First-principles data

Calculations on orthorhombic LiO₄SiV in Cmcm, No. 63 with r²SCAN+U+rVV10 yield a bulk modulus of 162 GPa.
With HSE, we obtain for beta-Co₂O₄Si a largest atomic moment of 2.63 μB, a magnetisation of 0.00 T and a lead of parallel spins over the best other order of -23 meV per magnetic atom. Experimentally, Co2O4Si (orthorhombic, Pnma) has an ordered moment of 3.3 μB (for Co, 4.2 K).
Calculations on monoclinic KNaO₄Zn₃ in Cm, No. 8 with AFQMC on cohesion (against r²SCAN) yield a correction by AFQMC to the cohesive energy of -0.02 eV per atom.
Calculations on A15 AsV₃ in Pm3̄n, No. 223 with r²SCAN yield a computed band gap of 0.00 eV. As measured, it has a band gap of 0 eV (A15, a metal, no gap).
Calculations on A15 AuTi₃ (treated as non-magnetic) with r²SCAN yield a bulk modulus of 149 GPa.
Calculations on orthorhombic MgO₅Sn₂ in Cmcm, No. 63 with G0W0 with the Bethe-Salpeter equation (from r²SCAN) (remark: estimated for the indirect exciton, with the direct one at 4.22 eV) yield a computed optical gap by G0W0 and the Bethe-Salpeter equation of 4.06 eV.
With HSE, we obtain for α-GeTe in R3m a computed least direct gap of 1.08 eV.
Calculations on the (001) surface of MnSn in P4/nmm with r²SCAN yield a work function of 4.80 eV.
With r²SCAN, we obtain for the (21-31) surface of Hf2Ta2Al3 in P6/mmm a surface energy of 2.24 J/m².
Calculations on the (202̄1) surface of hexagonal AgAlO₂ in P6₃/mmc, No. 194 with r²SCAN+rVV10 (remark: may be polar) yield a surface energy of 1.51 J/m².
Calculations on CdGa2SiAs4 in I-42m with AFQMC on cohesion (against r²SCAN) yield a correction by AFQMC to the cohesive energy of 0.06 eV per atom.
Calculations on the (105) surface of YFe2Ge2 in I4/mmm with r²SCAN yield a work function of 3.79 eV.
Calculations on tetragonal Hg₃Te₄Zn in I4̄2m, No. 121 with r²SCAN yield a net moment of 0.00 μB per atom.
Calculations on K2Sr3I8 in C2/m with r²SCAN+rVV10 yield a density of 3.56 g/cm³, an energy above competing phases of 39 meV/atom and a cohesive energy of 3.31 eV/atom.
With HSE, we obtain for PdSnS in P213 a volume of 19.3 Å³ per atom.
With HSE, we obtain for Ga2SbAs in I-42d a computed band gap of 1.07 eV. Experiment gives GaAs0.5Sb0.5 (alloy, F-43m) a band gap of 0.81 eV.